compound; system; method; remark; result
Si(110) with a monolayer of F (one on each outermost Si atom); "etch step (*Si)(*SiF)SiF2 + HF(g) → (*Si)SiF3 + *SiHF (HF breaking the Si-Si chain bond; once the site has reacted with 1 F2), 1.25 nm² cell"; r2SCAN+rVV10; not checked against measurements; "binding energy of the reactant to the surface (negative if bound) -0.32 eV; product energy relative to the separated reactants -1.14 eV"
α-cristobalite SiO2(101) with 4.9 F atoms per nm²; ligand transfer F* + AlCl(CH3)2 → Cl* + AlF(CH3)2, which hands Cl to a top Si atom (originally bonded to 3 O and 1 F), 1.63 nm² cell; RPBE//r2SCAN+rVV10; not checked against measurements; "initial-state adsorption energy E_ads (negative values indicate binding) 0.13 eV; energy change of reaction, separated reactants to products after desorption 0.31 eV"
(0001) face of beta-Si3N4 carrying 6.0 NH2 and 6.0 NH groups per square nanometer; "etch step (*N)2(*NH)GeF + H2O(g) → (*N)2GeF(OH)···*NH2 (H2O adding across the Ge-N back bond (to *NH); Ge in place of the reacting Si atom), 1.50 nm² cell"; HSE06-D3(BJ)//r2SCAN+rVV10 with a ωB97M-V cluster correction; not checked against measurements; "binding energy of the reactant to the surface (negative if bound) -0.45 eV; product energy relative to the separated reactants 0.27 eV"
clean Si(001)-2×1; "reaction Si2H6(g) → Si2H5* + H* (dissociative adsorption; Si2H5 goes to the Ga atom and H to the Si atom) at the two atoms of one dimer (bare Si and bare Ga), 2.36 nm² cell"; HSE06-D3(BJ)//r2SCAN+rVV10; "not checked against measurements; its electronic state is in doubt"; "binding energy before reaction (negative if bound) -0.72 eV; reaction energy relative to the separated reactants, product at the best site found -2.07 eV"
H-Ge(100) surface (2×1, 1 H on each dimer atom); "etch step (*Ge)GeF3 + HCl(g) → *GeH + GeClF3(g) (HCl breaking the last Ge-Ge back bond; once the site has reacted with 2 HF), 1.28 nm² cell"; r2SCAN+rVV10; not checked against measurements; "binding energy of the reactant to the surface (negative if bound) -0.29 eV; reaction energy from separated reactants to separated products at the most favorable site found 0.32 eV"
InF3(01-12) surface; ligand transfer F* + Hhfac → hfac* + HF, which hands hfac to a top In atom (originally bonded to 6 F), 1.17 nm² cell; r2SCAN+rVV10; not checked against measurements; "initial-state adsorption energy E_ads (negative values indicate binding) -0.94 eV; energy of reaction from the isolated reactants to the adsorbed products, without desorption -0.77 eV; reaction energy from the separated reactants to the separated products, in the surface's lowest form found -0.40 eV"
Cl-terminated Si(001)-(2×1); reaction GeH2(g) + Cl* → GeH2Cl* (insertion in a surface bond) at a surface Ge atom next to Si, 2.36 nm² cell; rev-vdW-DF2//r2SCAN+rVV10; not checked against measurements; "binding energy before reaction (negative if bound) -0.53 eV; reaction energy from separated reactants to product -1.92 eV"
clean InP(110); "reaction H2O(g) → OH* + H* (dissociative adsorption; OH goes to the In atom and H to the P atom) at two top atoms that surface each other across a trough (bare In and bare P), 1.47 nm² cell"; RPBE//r2SCAN+rVV10; not checked against measurements; "initial-state adsorption energy ΔE_ads (negative if energetically favourable) -0.48 eV; reaction energy ΔE (separated reactants → product) 0.17 eV"
fluorinated β-Ga2O3(010) with 11.6 F/nm²; "ligand transfer F* + BCl3 → Cl* + BFCl2, which hands Cl to a top Ga atom (originally bonded to 3 F and 2 O; already with 1 Cl in place of as many F), 1.37 nm² cell"; rev-vdW-DF2//r2SCAN+rVV10; "not checked against measurements; the surface is metastable, as it has a lower form"; initial-state adsorption energy E_ads (negative values indicate binding) -1.02 eV
clean Si(001)-2×1, with one C atom just under the site; reaction PH3(g) → PH2* + H* (dissociative adsorption) at the two atoms of one dimer (bare Si and bare Si), 2.36 nm² cell; r2SCAN+rVV10; "not checked against measurements; the adsorbed state is at another site"; binding energy before reaction (negative if bound) -1.20 eV